First-principles data

cubic ZnIrNbMg (space group F-43m, #216) was studied in r2SCAN, where its bulk over shear modulus equals 2.75, its longitudinal sound speed equals 5.00 km/s, its transverse sound speed equals 2.48 km/s, its mean sound speed equals 2.78 km/s, its Debye temperature equals 331 K and its minimum lattice thermal conductivity equals 0.89 W/(m K). Within r2SCAN+rVV10, Ba3Au4Sb2 (space group C2/m) (remark: metallic, and in good metals electrons carry most of the heat) is found to have a bulk over shear modulus of 2.16, a longitudinal sound speed of 3.12 km/s, a transverse sound speed of 1.67 km/s, a mean sound speed of 1.86 km/s, a Debye temperature of 179 K and a minimum lattice thermal conductivity of 0.37 W/(m K). Within r2SCAN, monoclinic Mo3W4Nb4 (space group C2/m, #12) (remark: metallic, and in good metals electrons carry most of the heat) is found to have a bulk over shear modulus of 2.49, a longitudinal sound speed of 5.50 km/s, a transverse sound speed of 2.82 km/s, a mean sound speed of 3.15 km/s, a Debye temperature of 369 K and a minimum lattice thermal conductivity of 0.96 W/(m K). Within r2SCAN, rhombohedral YLa (space group R-3m, #166) (remark: metallic, and in good metals electrons carry most of the heat) is found to have a bulk over shear modulus of 1.51, a longitudinal sound speed of 3.30 km/s, a transverse sound speed of 1.96 km/s, a mean sound speed of 2.17 km/s, a Debye temperature of 198 K and a minimum lattice thermal conductivity of 0.38 W/(m K). Within r2SCAN, tetragonal Ga2PtIrCo2Mn2 (space group P-4m2, #115) (remark: metallic, and in good metals electrons carry most of the heat) is found to have a bulk over shear modulus of 2.46, a longitudinal sound speed of 4.93 km/s, a transverse sound speed of 2.53 km/s, a mean sound speed of 2.83 km/s, a Debye temperature of 358 K and a minimum lattice thermal conductivity of 1.0 W/(m K). delta-diyttrium trisulfide was studied in r2SCAN, where its bulk over shear modulus equals 2.11, its longitudinal sound speed equals 5.52 km/s, its transverse sound speed equals 2.97 km/s, its mean sound speed equals 3.32 km/s, its Debye temperature equals 343 K and its minimum lattice thermal conductivity equals 0.77 W/(m K). orthorhombic ZnFeF5·2H2O (space group Imma, #74) was studied in r2SCAN+U, where its bulk over shear modulus equals 1.97, its longitudinal sound speed equals 5.73 km/s, its transverse sound speed equals 3.15 km/s, its mean sound speed equals 3.52 km/s, its Debye temperature equals 485 K and its minimum lattice thermal conductivity equals 1.4 W/(m K). orthorhombic Pd2CaGe (space group Cmcm, #63) was studied in r2SCAN (remark: metallic, and in good metals electrons carry most of the heat), where its bulk over shear modulus equals 2.43, its longitudinal sound speed equals 3.97 km/s, its transverse sound speed equals 2.05 km/s, its mean sound speed equals 2.29 km/s, its Debye temperature equals 257 K and its minimum lattice thermal conductivity equals 0.64 W/(m K).